Computed values

- bixbyite-structure In₂O₃(111) carrying 3.4 bridging F per square nanometre after fluorination, recoil ejection of O from the surface, kicked atom O (3 O-In bonds to the surface, height 0.63 Å below the highest atom), launched at 50° to the outward surface normal, azimuth random among open directions, cell area 1.78 nm², 0 K: r2SCAN mean d_O-In to the surface prior to the kick 2.13 angstrom, Bader effective charge of the struck oxygen atom before momentum transfer -1.21 e, average QTAIM charge of the In atoms directly bonded to it before the impulse 1.93 e